Calculated properties

crystal	space group	theory	remark	result
Pd-Pt-Ag-Zn compound PdPtAgZn	I4/mmm	HSE06	-	N(E) within ~0.2 eV of E$_F$ 0.215 states/eV per atom
Rb4SeSO6	P3m1	PBEsol	doubtful	harmonic mean of the directional hole effective masses 4.725 m0
Ag$_2$Al$_2$TeS$_3$	C2	r2SCAN	-	ρ 4.390 g cm⁻³; average nearest-neighbor distance 2.382 Å; lattice parameter along the a axis 12.04 Å; unit-cell parameter b 5.794 Å; lattice parameter c 6.031 Å; lattice angle β of the conventional cell 117.4 degrees
Cd3HgSe4	R3m	HSE06	-	lattice parameter along the a axis 4.352 Å; lattice parameter c 42.60 Å; ρ 6.087 g cm⁻³; average nearest-neighbor distance 2.663 Å